DFT results

1. PbClI(100) in #129, 7.1 Å slab: HSE06 ionization potential 7.2 eV
2. Cs2NaFeH6(11-20) in #164, 9.2 Å slab: HSEsol (remark: doubtful: this k-mesh is coarse for a metal) ionization potential 3.7 eV
3. AlB2N3 in #193, atomically thin sheet, 2 layers thick: N12 ionization potential 5.1 eV
4. In2Al3P3Sb2(11-20) in #160, 4.2 Å slab: PBEsol ionization potential 5.4 eV
5. Sn2ZrF8 in #12, atomically thin sheet, 1-layer slab: SCAN+rVV10 ionization potential 6.9 eV
6. MnPdO4 in #12, atomically thin sheet, 2 layers thick: HSE06 (remark: not the ground state) ionization potential 9.1 eV
7. Ag2CuInS4(100) in #82, 5.6 Å slab: r²SCAN+D3(BJ)-ATM ionization potential 5.6 eV
8. MgCd2Sn2Se5(11-20) in #160, 8.1 Å slab: r2SCAN ionization potential 5.0 eV
9. GaAl2As2Sb(010) in #44, 12.4 Å slab: PBEsol ionization potential 4.7 eV
10. FrKI2 in R-3m, (11-20) surface, 13.0 Å film: HSE06 ionization potential 5.8 eV
11. Si2CSn(100) in #42, 5.5 Å slab: vdW-DF2 ionization potential 5.0 eV
12. YScIn2N4(100) in #119, 9.4 Å slab: HSE06 ionization potential 4.3 eV
13. LaInO3(010) in #11, 6.1 Å slab: r²SCAN+SOC ionization potential 5.4 eV
14. Cd2SPo(110) in #122, 6.7 Å slab: HSEsol ionization potential 5.7 eV
15. BaMg2O3 in Immm, (100) surface, 5.3 Å film: r²SCAN+D3(BJ) ionization potential 4.2 eV
16. PdAs2O6(11-20) in #162, 4.9 Å slab: r2SCAN ionization potential 7.6 eV
17. CdCl2, neutral vacant chlorine site in a sheet, supercell of 36 atoms: r2SCAN (remark: doubtful) ionization potential 5.6 eV
18. InSiO3(11-20) in #162, 7.1 Å slab: r²SCAN+D4 ionization potential 7.3 eV
19. MgCdS2 in Pna21, (010) surface, 4.1 Å film: PBEsol ionization potential 6.4 eV
20. In3AlO6(11-20) in #187, 3.4 Å slab: HISS ionization potential 8.2 eV
21. α-RuP4(010) in #14, 4.7 Å slab: r²SCAN+rVV10 ionization potential 5.5 eV
22. Rb2H2Te in C2/c, (010) surface, 8.9 Å film: SCAN+rVV10 ionization potential 3.7 eV
23. InAuAs2(010) in #12, 3.7 Å slab: r2SCAN ionization potential 4.6 eV
24. In4AlAs3Sb2(010) in #8, 8.7 Å slab: r2SCAN ionization potential 5.1 eV
25. ZnSnSbBi, film with its surfaces parallel to the (11-20) planes, approximately 9 Å thick, indexed in the ordered unit cell, with As on the outermost Bi sites: LDA ionization potential 4.7 eV
26. RbLiCl2(100) in #129, 4.7 Å slab: HSE12s ionization potential 7.7 eV
27. MgHg4Te5(010) in #160, 4.6 Å slab: PBEsol ionization potential 5.1 eV
28. K2VBr6(110) in #12, 11.7 Å slab: vdW-DF2 ionization potential 5.9 eV
29. WMoSSe3 in #26, atomically thin sheet, 2 layers thick: TASK (remark: doubtful) ionization potential 5.5 eV
30. YSiTe3, atomically thin sheet: r2SCAN ionization potential 6.0 eV
31. Ga2AlP2Sb in Imm2, (100) surface, 8.0 Å film: r²SCAN+SOC ionization potential 5.4 eV
32. SrLaAgSe3(010) in #11, 8.5 Å slab: r2SCAN ionization potential 5.1 eV